| Formula | Symmetry | Case | Functional | Longest Hg–X distance (X = first-shell neighbor) [Å] | avg. transverse strain εT [%] |
|---|---|---|---|---|---|
| Ba₂Pd₇Hg₃O₁₄ | C2/m | uniaxial strain ∥ [001]: +1.2% | PBE | 2.414 | -0.622 |